Computed values

Ba₂Ag₂S₃O (space group Fmmm) by HSEsol (remark: doubtful: the cell and its end members may not have kept one structure) → mixing energy relative to BaAgO₂ and BaAgS₂ in the P4/mmm structure 95.43 meV per atom